Calculated properties

Within r2SCAN, monoclinic Co₂Cu₂In₂BiSb in Pm is found to have a density of states within about 0.4 eV of the Fermi energy of 0.545 states/eV per atom, a G_H of 43.15 GPa, an aggregate Young's modulus Y (VRH) of 114.0 GPa, a formation energy referenced to the Pmn21 phases of CoCuInBi and CoCuInSb of 8.270 meV atom⁻¹, a Poisson's ratio (Hill) of 0.321 and a longitudinal sound velocity v_l (polycrystalline) of 4.096 km s⁻¹.
A neutral Ba vacancy in BaFe2C2 in I4/mmm (25-atom cell) was studied in HSE06, where its density of states within about 0.4 eV of the Fermi energy equals 0.417 states/eV per atom.
Within r2SCAN, a substitutional arsenic impurity at the germanium site (As_Ge) (9-fold site) in monoclinic Sr₂Au₂Ge₃ in P2₁/m (1/12 substitution) is found to have a density of states within about 0.4 eV of the Fermi energy of 0.261 states/eV per atom.
A substitutional zirconium impurity at the scandium site (Zr_Sc) in cubic CaScZn₄ in F4̄3m (1/4 substitution) was studied in rMS-RPBEl, where its density of states within about 0.4 eV of the Fermi energy equals 0.570 states/eV per atom.
Within r2SCAN+D3(BJ)-ATM, tetragonal ordered Mg₀.₈Zn₀.₂Cu in P4/mmm is found to have a density of states within about 0.4 eV of the Fermi energy of 0.269 states/eV per atom.
Within r2SCAN, tetragonal Sc₅ZrRh₄ in P4/mmm is found to have a density of states within about 0.4 eV of the Fermi energy of 0.633 states/eV per atom.
Within HSE06, a substitutional niobium impurity at the tantalum site (Nb_Ta) (site 1 of 3) in trigonal Ta₃Si₅C₈ in P3m1 (with 11.1% niobium) is found to have a density of states within about 0.4 eV of the Fermi energy of 0.216 states/eV per atom.
A substitutional bismuth impurity at the titanium site (Bi_Ti) (site 1 of 4) in rhombohedral Ti₇NbN₈ in R3̄m (with 14.3% bismuth) was studied in HSE06, where its density of states within about 0.4 eV of the Fermi energy equals 0.266 states/eV per atom.
tetragonal Sr₂AuGa₄Ge₃ in P4̄m2 was studied in HSEsol, where its density of states within about 0.4 eV of the Fermi energy equals 0.267 states/eV per atom.
Within optPBE-vdW, monoclinic Hf₂ZrTi₃N₆ in Cm is found to have a density of states within about 0.4 eV of the Fermi energy of 0.388 states/eV per atom.
Neutral hydrogen in an interstitial position (Hᵢ) in rhombohedral In₄NAs₂Sb in R3m (cell size N_atoms = 32) was studied in PBEsol, where its density of states within about 0.4 eV of the Fermi energy equals 0.142 states/eV per atom.
Within HSE06, Al substituting for Ge (site 2 of 3) in ScGe2 in C2/c (1 in 32) is found to have a density of states within about 0.4 eV of the Fermi energy of 0.328 states/eV per atom.
Within HSE06+D3(BJ), monoclinic NbW₃S₄Te₄ in Pm is found to have a density of states within about 0.4 eV of the Fermi energy of 0.314 states/eV per atom.
Within AM05, a substitutional bismuth impurity at the manganese site (Bi_Mn) in tetragonal manganese aluminum in P4/mmm (with 25% bismuth) is found to have a density of states within about 0.4 eV of the Fermi energy of 0.677 states/eV per atom, a spin polarisation in the vicinity of the Fermi level of -35.79 %, a M_tot per cell of 7.826 Bohr magnetons and a largest local magnetic moment (spin contribution) of 2.742 Bohr magnetons.
A neutral platinum-site vacancy (V_Pt) in orthorhombic HfPtSi₂ in Pmn2₁ (cell size N_atoms = 32) was studied in PBEsol, where its density of states within about 0.4 eV of the Fermi energy equals 0.360 states/eV per atom.
Within OFR2, monoclinic YSc₂WHf₃N₈ in C2/m is found to have a density of states within about 0.4 eV of the Fermi energy of 0.300 states/eV per atom.
A substitutional iridium impurity at the aluminum site (Ir_Al) in B20 PtAl (1/32 substitution) was studied in MS-PBEl, where its density of states within about 0.4 eV of the Fermi energy equals 0.269 states/eV per atom.
Within LDA, a neutral Ge vacancy in La5Co2Ge in Fmmm (32-atom cell) is found to have a density of states within about 0.4 eV of the Fermi energy of 0.989 states/eV per atom.
Within HSE12s, a neutral gallium-site vacancy (V_Ga) (site 2 of 2) in monoclinic Cu₁₁Ga₃ in Pm (cell size N_atoms = 28) is found to have a density of states within about 0.4 eV of the Fermi energy of 0.231 states/eV per atom.
A substitutional chlorine impurity at the fluorine site (Cl_F) in cubic titanous fluoride (1/24 substitution) was studied in r2SCAN, where its density of states within about 0.4 eV of the Fermi energy equals 0.339 states/eV per atom, its spin polarisation in the vicinity of the Fermi level equals 99.66 %, its M_tot per cell equals 8 Bohr magnetons and its largest local magnetic moment (spin contribution) equals 0.894 Bohr magnetons.
Within r2SCAN+SOC, a substitutional platinum impurity at the palladium site (Pt_Pd) (5-fold site) in orthorhombic La₂Pd₃TiGe₄ in C222 (1/9 substitution) is found to have a density of states within about 0.4 eV of the Fermi energy of 0.456 states/eV per atom.
A neutral gallium-site vacancy (V_Ga) (site 2 of 2) in orthorhombic Ba₅Ga₂Sb in Fmmm (cell size N_atoms = 32) was studied in PBEsol, where its density of states within about 0.4 eV of the Fermi energy equals 0.943 states/eV per atom.
Within EV93, tetragonal Ni₂AuZn in I4/mmm is found to have a density of states within about 0.4 eV of the Fermi energy of 1.093 states/eV per atom.
monoclinic LaScPt₂Ge₂ in C2/m was studied in r2SCAN, where its density of states within about 0.4 eV of the Fermi energy equals 0.382 states/eV per atom.
Within r2SCAN+rVV10, Ca4PdAg in P4/mcc is found to have a density of states within about 0.4 eV of the Fermi energy of 0.633 states/eV per atom.
A neutral sulfur antisite on the phosphorus site (S_P) in tetragonal UPS in P4/nmm (cell size N_atoms = 24) was studied in PBEsol, where its density of states within about 0.4 eV of the Fermi energy equals 1.589 states/eV per atom, its spin polarisation in the vicinity of the Fermi level equals 63.11 %, its M_tot per cell equals 15.88 Bohr magnetons and its largest local magnetic moment (spin contribution) equals 1.712 Bohr magnetons.
Within r2SCAN+rVV10, Fe2CoGe in F-43m is found to have a density of states within about 0.4 eV of the Fermi energy of 0.608 states/eV per atom, a spin polarisation in the vicinity of the Fermi level of -30.80 % and a largest local magnetic moment (spin contribution) of 2.845 Bohr magnetons.
Within HSE06, a neutral copper antisite on the germanium site (Cu_Ge) (4-fold site) in tetragonal Ba₂Cu₄SnGe₃ in P4̄m2 (cell size N_atoms = 30) is found to have a density of states within about 0.4 eV of the Fermi energy of 0.407 states/eV per atom.
Neutral hydrogen in an interstitial position (Hᵢ) in tetragonal SrPd₄Bi₂ in I4/mcm (cell size N_atoms = 28) was studied in r2SCAN+D3(BJ)-ATM+SOC, where its density of states within about 0.4 eV of the Fermi energy equals 0.464 states/eV per atom.
A neutral Ca interstitial in SrCa2Ag9 in C2/m (36-atom cell) was studied in OFR2, where its density of states within about 0.4 eV of the Fermi energy equals 0.448 states/eV per atom.
tetragonal ZrIr₂ in I4₁/amd was studied in vdW-DF3-opt2, where its density of states within about 0.4 eV of the Fermi energy equals 0.614 states/eV per atom.
A neutral niobium-site vacancy (V_Nb) in rhombohedral NbMo₇ in R3̄m (cell size N_atoms = 32) was studied in HSE06, where its density of states within about 0.4 eV of the Fermi energy equals 0.458 states/eV per atom.